{"compound": "NaSr2O6Br", "space_group": "No. 225", "system": "using the NaSr2O6I cell parameters", "method": "GGA-PBE", "remark": "doubtful", "hole effective mass (harmonic mean over directions) [m₀]": 1.563}
{"compound": "ordered Si0.5Ge2.5N4", "space_group": "No. 82", "system": "ε_biax = +2% in the (001) plane, all other strains zero", "method": "HSE06@PBE", "computed lowest direct band-gap energy E_dir [eV]": 2.985}
{"compound": "AlB3P4", "space_group": "No. 44", "method": "PBE+D3(BJ)", "cell volume per atom [Å^3/atom]": 16.9}
{"compound": "lithium indium oxide (LiInO2)", "space_group": "No. 187", "method": "WC", "electron band mass [m₀]": 0.14}